ordered Cs$_{0.5}$K$_{0.5}$Cl (space group P4/mmm, no. 123)
functional: DFT (r2SCAN)
remark: doubtful: the cell and its end members may not have kept one structure
enthalpy of mixing ΔH$_{mix}$ from the Pm$\bar{3}$m end members CsCl and KCl: 39.50 meV atom⁻¹